DFT results

crystal & symmetry & system & functional & substitution energy E_sub [eV] \\
\hline
Au1 Ti2 V1 & P4/mmm, #123 & cadmium atom occupying a gold lattice site (Cd_Au), 1 of 8 replaced & PBEsol & 1.12 \\